Compound	Space group	Functional	Electron DOS effective mass [mₑ]	Effective DOS N_c (T = 300 K) [cm⁻³]	Energy of the next conduction band above the lowest one [eV]	Hole effective mass [mₑ]	m_h* (DOS) [mₑ]	VB effective density of states at 300 K [cm⁻³]
BaPt(SO4)2	C2/m	r²SCAN	10	8.5e+20	3.35	3.8	8.5	6.3e+20
orthorhombic diantimony triselenide	Pnma, orthorhombic	r2SCAN+rVV10	0.18	1.9e+18	0.40	0.74	0.82	1.9e+19